{"formula": "AgSn2Bi", "sg": "Cmcm", "case": "(001) surface, 12.8 Å slab", "xc": "hybrid DFT (HSE06)", "workfunction [eV]": 4.17}
{"formula": "Co", "sg": "P6/mmm", "case": "(10-11) surface, 9.8 Å slab", "xc": "DFT-PBEsol", "magnetic moment [Bohr magnetons per atom]": 1.70}
{"formula": "Mg3PdCu", "sg": "Cmcm", "case": "(100) surface, 6.7 Å slab", "xc": "PET-OMat-S (machine-learned potential)", "surface energy γ [J m-2]": 0.92}
{"formula": "ordered Ge0.75Si0.25", "sg": "C2", "xc": "hybrid DFT (HSE06)", "computed largest energy gap near the Fermi level [eV]": 1.157, "computed occupied-unoccupied gap [eV]": 1.157}
{"formula": "AuHS", "sg": "Aem2", "case": "two-dimensional (2D) nanosheet, layer number N = 1", "xc": "vdW-DF3-opt2", "electron affinity χ [eV]": 3.15}
{"formula": "Ta3PdPt2", "sg": "P4/mmm", "xc": "DFT (r2SCAN)", "unit cell dimension a [Å]": 2.801, "lattice parameter c [Å]": 12.31, "density ρ [g/cm^3]": 17.86, "average distance from each atom to its closest neighbor [Å]": 2.801, "mean Pd–neighbor distance (12 nearest neighbors) [Å]": 2.836}
{"formula": "ZrSn2S6", "sg": "P-31m", "case": "two-dimensional (2D) nanosheet, layer number N = 1", "xc": "rVV10", "E_vac − E_VBM [eV]": 6.99}
{"formula": "TaZn7", "sg": "Fm-3m", "case": "In_Zn (next to 12 Zn), 1 in every 28 substituted", "xc": "DFT-PBEsol", "average DOS within approximately ±0.4 eV of the Fermi level [states/eV per atom]": 0.337}
{"formula": "Hf2Zr3Sb3", "sg": "P63/mcm", "case": "Sb_i⁰, periodic cell with 32 atoms", "xc": "DFT (r2SCAN)", "maximum host-atom displacement [Å]": 0.183}
{"formula": "D019 Ti3In", "sg": "P63/mmc", "case": "Bi_Ti, 1 in every 18 substituted", "xc": "DFT (r2SCAN)", "energy of substitution [eV]": 0.79}
{"formula": "Ca4Ga2Al", "sg": "R-3m", "case": "(10-11) surface, 8.7 Å slab", "xc": "DFT (LDA)", "computed band-gap energy [eV]": 0.00}
{"formula": "SrAs", "sg": "Immm", "xc": "HISS", "computed minimum vertical band gap [eV]": 1.397}
{"formula": "RuTlF6", "sg": "R-3", "case": "Pb substituting for Ru, 1 in 4", "xc": "rev-vdW-DF2", "total magnetic moment per cell [Bohr magnetons]": 8.001, "maximum site-projected spin moment [Bohr magnetons]": 1.940}
{"formula": "InAl2P3", "sg": "P3m1", "case": "V_Al⁰ (site 1 of 4), periodic cell with 48 atoms", "xc": "hybrid DFT (HSE06)", "remark": "doubtful: the moment doesn't fit the electron count, so bands are partly filled on this k-mesh", "computed largest energy gap near the Fermi level [eV]": 0.874, "computed occupied-unoccupied gap [eV]": 0.000, "total magnetic moment per cell [Bohr magnetons]": 2, "maximum site-projected spin moment [Bohr magnetons]": 0.285}
{"formula": "Ba2IrO4", "sg": "I4/mmm", "xc": "MS-B86bl", "average DOS within approximately ±0.4 eV of the Fermi level [states/eV per atom]": 0.457}
{"formula": "Fe3Ge", "sg": "Pm-3m", "case": "Cu_Ge, 1 in every 8 substituted", "xc": "DFT (r2SCAN)", "energy of substitution [eV]": 0.64}
{"formula": "Mg3Y3Pd2Au", "sg": "P-62m", "case": "(10-10) surface, 12.9 Å slab", "xc": "hybrid DFT (HSE06)", "remark": "doubtful: it includes the strain energy of another functional's geometry", "surface energy γ [J m-2]": 1.18}
{"formula": "Pt2Ni5Al7", "sg": "P2/m", "xc": "DFT-PBEsol", "V/N [A^3/atom]": 12.5}
{"formula": "Mg2Ir5ZnB2", "sg": "P4/mbm", "case": "Pd_Ir (14-fold site), 1 in every 20 substituted", "xc": "PET-OMat-S (machine-learned potential)", "energy of substitution [eV]": -0.44}
{"formula": "BaMgO2", "sg": "P4/nmm", "case": "(100) surface, 9.8 Å slab", "xc": "DFT (r2SCAN)", "electron affinity χ [eV]": 0.99}
{"formula": "FeZn", "sg": "P4/mmm", "case": "(110) surface, 7.1 Å slab", "xc": "hybrid DFT (HSE06)", "remark": "doubtful: the cells may be in different spin or electronic states, so their differences needn't come from the stated change", "workfunction [eV]": 4.14}
{"formula": "CaMnRhP2", "sg": "I-4m2", "case": "(100) surface, 3.9 Å slab", "xc": "DFT (r2SCAN)", "remark": "doubtful: it includes the strain energy of another functional's geometry", "surface energy γ [J m-2]": 1.12}
{"formula": "Mn2FeAs", "sg": "F-43m", "case": "(110) surface, 10.0 Å slab", "xc": "DFT-PBEsol", "remark": "doubtful", "workfunction [eV]": 4.56}
{"formula": "ordered Mg0.4Cd0.4Hg0.2S", "sg": "Cm", "xc": "hybrid DFT (HSE06)", "smallest interatomic separation [Å]": 2.447}
{"formula": "NbWO5", "sg": "C2/c", "xc": "DFT-PBEsol", "V/N [A^3/atom]": 12.1}
{"formula": "BaZnIn6", "sg": "P4/mmm", "case": "neutral Ba vacancy, 32-atom cell", "xc": "DFT (r2SCAN)", "average DOS within approximately ±0.4 eV of the Fermi level [states/eV per atom]": 0.303}
{"formula": "Cr23C6", "sg": "Fm-3m", "case": "vanadium-for-Cr substitution (12-fold site), 1 in every 23 substituted", "xc": "r²SCAN+rVV10", "energy of substitution [eV]": -0.57}
{"formula": "Mg10LaPd2", "sg": "P-1", "xc": "mBEEF", "average DOS within approximately ±0.4 eV of the Fermi level [states/eV per atom]": 0.489}
{"formula": "Zn2SnSe4", "sg": "P-42m", "xc": "PBEsol+D3", "lowest photon energy hν with α ≥ 10 μm⁻¹ [eV]": 1.893, "reflectance at 589 nm [%]": 28.46, "real part of the complex refractive index at 589 nm": 3.160, "imaginary refractive index (589 nm)": 0.601, "real part of the complex refractive index at 193 nm": 1.958, "imaginary refractive index (193 nm)": 2.266}
{"formula": "Ir4Co", "sg": "I4/m", "case": "(110) surface, 8.4 Å slab", "xc": "PBEsol+SOC", "average DOS within approximately ±0.2 eV of the Fermi level [states/eV per atom]": 1.374, "maximum site-projected spin moment [Bohr magnetons]": 1.180, "max. abs. orbital moment on a single atom [Bohr magnetons]": 0.032}
{"formula": "LiMgH3", "sg": "R-3", "xc": "DFT-PBEsol", "lowest zone-center optical phonon frequency (negative if imaginary) [cm-1]": 181.6, "orientationally averaged electronic relative permittivity εr,∞": 4.123, "mean long-wavelength refractive index": 2.031, "signed birefringence (nε − nω)": -0.003}
{"formula": "Hf4Zr2CN5", "sg": "C2/m", "case": "V_Hf⁰, periodic cell with 36 atoms", "xc": "hybrid DFT (HSE06)", "average DOS within approximately ±0.4 eV of the Fermi level [states/eV per atom]": 0.175}